Crystal; Symmetry; Case; Method; Remark; Result; measured
YIr2Ga5; Immm; -; r²SCAN; -; "Vzz(Ir) 13.8 ×10²¹ V/m²; iridium electric field gradient (EFG) asymmetry parameter 0.63; size of the Ir NMR quadrupolar coupling CQ 273 MHz; max. NQR freq. (Ir) 145 MHz"; -
monoclinic C₄H₈Cl₂CoO₂; C2/c; at 300 K; r2SCAN+rVV10; -; "phonon thermal conductivity along the a axis 0.59 W m⁻¹ K⁻¹; phonon thermal conductivity along b 0.88 W m⁻¹ K⁻¹; κph ∥ c 0.95 W m⁻¹ K⁻¹"; -
tetragonal AlPtSr; P4/nmm; -; r²SCAN; -; "Vzz(Pt) -1.93 ×10²¹ V/m²; platinum electric field gradient (EFG) asymmetry parameter 0.00"; -
Eu3Pt2; R-3; -; r²SCAN; -; "Vzz(Pt) -13.8 ×10²¹ V/m²; platinum electric field gradient (EFG) asymmetry parameter 0.49"; -
monoclinic RePb₂O₅; P2/c; -; r2SCAN shifted to the HSE06 gap; -; RI at 589 nm 2.22; -
monoclinic PtMg₂Ca₈; C2/m; -; r²SCAN; -; "Vzz(Pt) -23.7 ×10²¹ V/m²; platinum electric field gradient (EFG) asymmetry parameter 0.23"; -
monoclinic RhAgBr₄; C2/m; -; r2SCAN+rVV10 shifted to the HSE06 gap; -; direct-transition absorption coefficient α(589 nm) 9.4 per μm; -
tetragonal ZnCaSr; I4mm; -; r²SCAN; -; "strontium 4d density of states at the Fermi energy per eV per strontium atom 0.69; calcium 3d density of states at the Fermi energy per eV per calcium atom 0.60; zinc 3d density of states at the Fermi energy per eV per zinc atom 0.005"; -
tetragonal MoIn₂O₆; P4₂/mnm; vanadium substitutional on In; DD-RSH-CAM; further charges may be stable; (2+/+) thermodynamic transition level below the conduction band edge 0.42 eV; -
monoclinic PdSe₂O₅; C2/c; O self-interstitial; HSE; further charges may be stable; "(0/-) thermodynamic transition level above the valence band edge 0.93 eV; (0/-) thermodynamic transition level below the conduction band edge 1.93 eV"; -
Sm2O3; Ia-3; at 300 K; r²SCAN; -; "phonon thermal conductivity for a grain size of 100 nm 5.0 W m⁻¹ K⁻¹; heat capacity at constant volume (Cv) 2.11 MJ/(m³ K); heat-capacity-weighted anharmonic phonon linewidth as a percentage of frequency 1.5; size of cubic forces relative to harmonic forces in per cent for classical thermal motion 15"; -
tetragonal InPt₄PdGe; P4/mmm; -; r²SCAN; -; Vzz(Ge) 0.25 ×10²¹ V/m²; -
amorphous InGaZnO4; -; molybdenum at the indium position (Mo_{In}), ⟨…⟩ over sites; HSE; "this method failed its lab check; a learned potential made the glass; often metastable"; "(2+/+) thermodynamic transition level above the valence band edge 2.57 eV; (2+/+) thermodynamic transition level below the conduction band edge 0.12 eV; (+/0) thermodynamic transition level above the valence band edge 3.26 eV; (+/0) thermodynamic transition level below the conduction band edge -0.57 eV; (2+/0) thermodynamic transition level above the valence band edge 2.91 eV; (2+/0) thermodynamic transition level below the conduction band edge -0.22 eV"; -
Cu3MnSe4; I-42m; -; r2SCAN + spin-orbit coupling; -; "local orbital moment on Mn for spin quantisation along the c axis 0.021 Bohr magnetons; local orbital moment on Se for spin quantisation along the c axis 0.009 Bohr magnetons; orbital moment of Mn for a-axis magnetisation 0.021 Bohr magnetons; orbital moment of Se for a-axis magnetisation 0.008 Bohr magnetons"; -
2D heterostructure BiClTe/In2Se3-tet; -; -; r2SCAN+rVV10; -; interface dipole -0.018 eV; -
trigonal magnesium fluorosulfate; P3̄; at 300 K; r2SCAN+rVV10; -; median vg (heat carriers) 2.4 km/s; -
orthorhombic titanous fluoride; Cmmm; -; GW (G₀W₀@r2SCAN); -; "calculated smallest valence-to-conduction band separation at the same k-point 2.31 eV; calculated band gap including spin-orbit coupling 2.28 eV; Z_VBM 0.56; quasiparticle residue at the bottom of the conduction band 0.61"; -
monoclinic W₂InO₂F₆; Cm; -; r2SCAN+U; -; "average In Bader charge 0.96 e; average W Bader charge 2.84 e; average O Bader charge -1.13 e; average F Bader charge -0.73 e"; -
BiScTe3; R3m; -; r2SCAN+rVV10; -; "Bi RMS displacement per axis at 0 K 0.038 Å; Sc RMS displacement per axis at 0 K 0.050 Å; Te RMS displacement per axis at 0 K 0.040 Å"; -
orthorhombic Al₂IrCa; Cmcm; -; r²SCAN; -; "Vzz(Ir) 16.1 ×10²¹ V/m²; iridium electric field gradient (EFG) asymmetry parameter 0.16"; -
film of c-BN(111)B on orthorhombic PbCl₂(001); -; -; r2SCAN+rVV10 with HSE06 band edges; this method missed its lab check; CBO (BN relative to PbCl₂) 3.10 eV; -
orthorhombic SnFeTi; Pnma; -; r2SCAN + spin-orbit coupling; -; "orbital moment of Ti for a-axis magnetisation -0.017 Bohr magnetons; orbital moment of Fe for a-axis magnetisation 0.059 Bohr magnetons; orbital moment μL of Fe for b-axis magnetisation 0.056 Bohr magnetons"; -
tetragonal Zn₅Cu₄V; P4/mmm; -; r²SCAN; -; convex hull distance ΔE_hull 5 meV per atom; -
Sc4NiRu; P4/mmm; -; r²SCAN; -; "Vzz(Ni) 1.11 ×10²¹ V/m²; nickel electric field gradient (EFG) asymmetry parameter 0.00; size of the Ni NMR quadrupolar coupling CQ 4.35 MHz; max. NQR freq. (Ni) 2.17 MHz"; -
monoclinic Au₂Pd₂Sc₃; C2/m; -; r²SCAN; -; "palladium electric field gradient (EFG) asymmetry parameter 0.09; Vzz(Au) -9.67 ×10²¹ V/m²; gold electric field gradient (EFG) asymmetry parameter 0.70"; -
rhombohedral PtSrBaSi; R3m; -; r2SCAN+rVV10; -; "Vzz(Pt) 29.7 ×10²¹ V/m²; platinum electric field gradient (EFG) asymmetry parameter 0.00; Vzz(Si) 0.48 ×10²¹ V/m²"; -
Sr5P3; C2/m; -; r2SCAN+rVV10; -; occupied P 3p band center relative to the valence band maximum -2.45 eV; -
MoAl5; P6322; -; HSE06 + spin-orbit coupling; -; 600 K thermoelectric power (TEP) without doping 5 μV K⁻¹; -
orthorhombic ScCuSrSe₂S; Cmcm; -; HSE06 + spin-orbit coupling; -; undoped thermopower at 900 K with ∇T along c 27 μV K⁻¹; -
tetragonal AuRuZr₂; P4/mmm; -; r²SCAN; -; "size of the Ru NMR quadrupolar coupling CQ 12.5 MHz; max. NQR freq. (Ru) 3.75 MHz; Vzz(Au) -2.05 ×10²¹ V/m²; gold electric field gradient (EFG) asymmetry parameter 0.00; size of the Au NMR quadrupolar coupling CQ 27.2 MHz; max. NQR freq. (Au) 13.6 MHz"; -
L12 Mn₃Ge; -; -; r2SCAN + spin-orbit coupling; -; "magnetocrystalline anisotropy constant -0.81 MJ/m³; magneto-crystalline anisotropy energy E_MCA -0.093 meV per magnetic atom"; Mn3Ge (D0_22, I4/mmm): magnetic anisotropy constant = 0.91 MJ/m³ (298 K)
rhombohedral Al₂Pt₄MnMg; R3̄m; -; r2SCAN + spin-orbit coupling; -; "local orbital moment on Mn for spin quantisation along the c axis 0.017 Bohr magnetons; orbital moment of Mn for a-axis magnetisation 0.019 Bohr magnetons"; -